Simulation summary

According to PBEsol, a neutral vacant zinc site in tetragonal intermetallic RuNi6Zn (P4/mmm, #123) (32 atoms/cell) has a density of states within about 0.4 eV of the Fermi energy of 1.481 states/eV per atom, a spin polarisation in the vicinity of the Fermi level of -3.74 %, a net μ_spin per cell of 2.934 μ_B and a maximum local spin moment of 0.165 μ_B.
According to HSE12s, tetragonal calcium platinum gallium silicide CaPt2GaSi(100) surface (P4/nmm, #129) (t_film = 6.2 Å) (remark: doubtful) has a work function of 3.97 eV.
According to HSE06, orthorhombic cobalt gallium germanide Co6Ga5Ge(010) surface (Cmmm, #65) (t_film = 6.0 Å) (remark: doubtful) has a work function of 4.21 eV.
At the HSE06 level, NbCoAs (Pnma) shows a density of states within about 0.4 eV of the Fermi energy of 0.500 states/eV per atom.
At the rVV10 level, iridium at the selenium position (site 3 of 3) in monoclinic zirconium selenide ZrSe3 (P2_1/m, #11) (1 out of 24) shows a density of states within about 0.4 eV of the Fermi energy of 0.257 states/eV per atom, a spin polarisation in the vicinity of the Fermi level of -12.89 %, a net μ_spin per cell of 0.951 μ_B and a maximum local spin moment of 0.612 μ_B.
At the HSE06 level, rhombohedral intermetallic NiAgCu2(11-20) surface (R-3m, #166) (t_film = 6.6 Å) shows a calculated band gap of 0.00 eV.
According to r2SCAN, Ga substituting for Sn (next to 2 Ag, 6 Cu and 4 Ni) in Ni4AgCu4Sn3 (Cm) (1 in 9) has an energy of substitution of -0.53 eV.
At the r2SCAN level, tetragonal ordered Zn0.2Cd0.8Se0.8S0.2 (I-4, #82) shows a formation energy from the elements of -0.78 eV per atom.
At the LDA level, fluorine at the oxygen position (site 2 of 2) in monoclinic sodium iron oxide NaFeO2 (Pc, #7) (1 out of 16) shows a net μ_spin per cell of 1 μ_B and a maximum local spin moment of 3.616 μ_B.
According to SevenNet-l3i5 (machine-learned potential), a neutral selenium interstitial in monoclinic Hg6ZnSe3Te4 (Cm, #8) (pure-element reservoirs, 42-atom supercell) has a defect formation enthalpy ΔH_f of 0.64 eV.
At the HSE06 level, orthorhombic ordered InP0.5Sb0.5(100) surface (Ima2, #46) (t_film = 10.9 Å) shows an electron affinity (EA) of 3.95 eV.
At the HSE06 level, rhombohedral ordered Cs0.25K0.75AcCl4 (R-3m, #166) shows a calculated band gap of 5.15 eV.
According to HISS, rhombohedral intermetallic Ta6Mo(10-10) surface (R-3, #148) (t_film = 10.5 Å) has a density of states within about 0.2 eV of the Fermi energy of 0.784 states/eV per atom.
At the r2SCAN level, a neutral tellurium interstitial in triclinic ordered Mg0.125Zn0.875Se0.25Te0.75 (P1, #1) (32 atoms/cell) shows a calculated largest energy gap near the Fermi level of 1.697 eV and a calculated occupied-unoccupied gap of 1.697 eV.
At the PET-MAD-S 1.6 (machine-learned potential) level, orthorhombic molybdenum aluminum germanide MoAlGe (Fmm2, #42) shows an atomic volume of 14.9 Å^3/atom.
According to optB88-vdW, monoclinic intermetallic Pd2Au2Cu(110) surface (C2/m, #12) (t_film = 14.1 Å) has a calculated band gap of 0.00 eV.